Within hybrid DFT (HSE06), Sc$_2$GeS$_4$ (#62) is found to have an electronic part of the relative permittivity (ε$_{el}$) of 7.65, a frequency of the lowest Γ-point optical mode of -30 1/cm and an ω$_{max}$(Γ) with LO–TO splitting of 395 1/cm. Within DFT (r2SCAN), intermetallic YCo (#221) is found to have a B$_0$ of 73 GPa. The (110) surface of Heusler Co$_2$ZrAl was studied in DFT (r2SCAN), where its surface energy γ equals 2.22 J/m2. Within Boltzmann equation in r²SCAN, Ba4Bi2O (I4mm) is found to have a fraction of the phonon thermal conductivity carried by interband tunneling at 300 K (r2SCAN BTE) of 9.00 %, a r2SCAN Boltzmann-transport lattice thermal conductivity anisotropy (highest/lowest direction) at 300 K of 2.07, a lowest directional κ$_L$ at 300 K (r2SCAN, phonon BTE) of 0.71 W/m·K, a mean fractional phonon linewidth at T = 300 K from r²SCAN Boltzmann transport calculations of 3.70 % and an isotropic average of the lattice thermal conductivity tensor at 300 K (Boltzmann transport, r2SCAN meta-GGA) of 1.22 W/m·K.